Computed values

We ran DFT (PBEsol) on BaEuNi₄P₄ [C2/m] (+1.2% equibiaxial strain in (100)) and found that its longest P bond length in the first coordination shell is 2.298 Å and its strain along the (100) plane normal is -1.953 %.

We ran DFT (PBE) on VMo₃P₄ [Pmm2] and found that its longest P bond length in the first coordination shell is 2.481 Å.

We ran PBE+D3(BJ) on GaB5N4P2 [Amm2] (at 4.5 GPa) and found that its longest P bond length in the first coordination shell is 1.790 Å and its change in cell volume is -9.267 %.

When Al₃NP₂ [C222] (ε_[100] = +2%, uniaxial) is calculated with DFT (PBEsol), the longest P bond length in the first coordination shell is 2.368 Å and the average transverse strain is -0.652 %.

When In2GaP3 [Imm2] (+1.5% uniaxial strain along [100]) is calculated with DFT (LDA), the longest P bond length in the first coordination shell is 2.526 Å and the average transverse strain is -0.397 %.

When GaAl3PAs3 [Cm] (+1.6% uniaxial strain along [010]) is calculated with DFT (PBE), the longest P bond length in the first coordination shell is 2.431 Å and the average transverse strain is -0.384 %.

When GaAlNP [Pmm2] (-0.5% biaxial strain in the (001) plane) is calculated with DFT (PBE), the longest P bond length in the first coordination shell is 2.315 Å and the strain along the (001) plane normal is 0.533 %.

When TaNbAsP [Imm2] is calculated with DFT (PBE), the longest P bond length in the first coordination shell is 2.571 Å.

We ran DFT (PBE) on Ga₃AlP₄ [Cm] (+1.5% equibiaxial strain in (001)) and found that its longest P bond length in the first coordination shell is 2.414 Å and its strain along the (001) plane normal is -1.026 %.

We ran DFT (PBE) on NaGe₃P₃ [Pmc2₁] (-2% equibiaxial strain in (001)) and found that its longest P bond length in the first coordination shell is 2.409 Å and its strain along the (001) plane normal is 1.738 %.